We ran PET-OMat-S (machine-learned potential) on LiGaSe2 (space group P3m1) and found that its lowest optical phonon at the zone centre (negative if imaginary) is 50.59 cm⁻¹.